DFT results

r²SCAN predicts that the (N_O + Hf_La) complex in hexagonal La2O3 (charge -2, on the O site with 4 La at 2.37 to 2.45 Å) has a Bader charge of La (one atom 3.6 Å from the defect's centre) of 2.07 e, a Bader charge of O (mean over 2 atoms 3.9 Å from the defect's centre) of -1.38 e, a Bader charge of La (one atom 4.0 Å from the defect's centre) of 2.08 e, a Bader charge of O (one atom 4.2 Å from the defect's centre) of -1.44 e, a Bader charge of La (mean over 2 atoms 5.1 Å from the defect's centre) of 2.06 e and a Bader charge of La (mean over 2 atoms 5.4 Å from the defect's centre) of 2.08 e.
r²SCAN predicts that vacancy-mediated migration of lanthanum in OsAl in Pm-3m (on Al's site, paired with a vacancy of Al) has a Bader charge of La (at the transition state) of 0.83 e, a magnetic moment of La (at the transition state) of 0 μB, a relaxation volume (at the transition state) of 14.7 Å³, a shortest La-Os distance (at the transition state) of 2.64 Å and a shortest La-Al distance (at the transition state) of 3.08 Å.
r²SCAN predicts that an La atom occupying an Ir site in amorphous Ir45Ta55 (mean over sites) (remark: a learned potential made the glass) has a Bader charge of La of 0.87 e, a Bader volume of La of 18.2 Å³, a magnetic moment of La of 0 μB and a distance from La to its nearest atom of 2.69 Å.
r²SCAN predicts that vacancy-mediated migration of lanthanum in Ni2Al3 in P-3m1 (on Al's site, paired with a vacancy of Al) has a Bader charge of La (in the lowest state) of 1.43 e, a magnetic moment of La (in the lowest state) of 0 μB, a relaxation volume (in the lowest state) of 3.2 Å³, a shortest La-Ni distance (in the lowest state) of 2.66 Å and a shortest La-Al distance (in the lowest state) of 3.15 Å.
r²SCAN gives an extra La atom in amorphous CaMgSi2O6 (charge +3, mean over cells) (remark: a learned potential made the glass) a Bader charge of La (at the start of migration) of 2.23 e, a net spin moment (at the start of migration) of 0.0 μB, a distance from La to its nearest atom (at the start of migration) of 2.28 Å and a strain energy of the glass (at the start of migration) of 4.91 eV.